Calculated properties

Crystal	Symmetry	Functional	Bulk modulus K [GPa]
tetragonal GeSb2SiTi2	P-4m2, no. 115	PET-OMat-S (machine-learned potential)	105
tetragonal GaLiS2	I-42d, no. 122	PET-OMat-S (machine-learned potential)	44
hexagonal CPTi2	P63/mmc, no. 194	GGA-PBEsol	198
orthorhombic CN2NbV2	Imm2, no. 44	GGA-PBEsol	291
monoclinic Bi2F8KRb	C2/m, no. 12	PET-MAD-S 1.6 (machine-learned potential)	49
trigonal CSi2Sn5	P3m1, no. 156	GGA-PBEsol	57
hexagonal CuSnZr	P63mc, no. 186	GGA-PBEsol	119
orthorhombic AsB5N3P	Amm2, no. 38	GGA-PBEsol	154
Hf2ZnGa5	Cmmm	GGA-PBEsol	113
orthorhombic ClCuK2	Cmcm, no. 63	GGA-PBEsol	14
hexagonal OSrTeZn	P63mc, no. 186	GGA-PBEsol	52
KRbGa2Te4	I422	SevenNet-0 (machine-learned potential)	14
CdBi2Te2Se2	C2	PET-OMat-S (machine-learned potential)	20
trigonal O8SiSn3	P3, no. 143	rigid-ion Morse (force field)	50
Ta4Cu3	P6/mmm	SevenNet-l3i5 (machine-learned potential)	178
monoclinic C3V4	C2/m, no. 12	HSE	265
tetragonal Au2Ba5O8	I4/mmm, no. 139	MACE-MPA-0 (machine-learned potential)	70
monoclinic Ge4S3Te	C2/m, no. 12	GGA-PBEsol	66
cubic Ag4AlSc	F-43m, no. 216	HSE	93
orthorhombic AlAs3In4Sb2	Imm2, no. 44	GGA-PBEsol	52
trigonal CaMg2P2	P-3m1, no. 164	GGA-PBEsol	60
cubic IrNb3	Pm-3n, no. 223	GGA-PBEsol	241
MoRh2	Cmcm	GGA-PBEsol	302
monoclinic BrI2Mg3P	Pm, no. 6	MACE-MPA-0+D3(BJ) (machine-learned potential)	24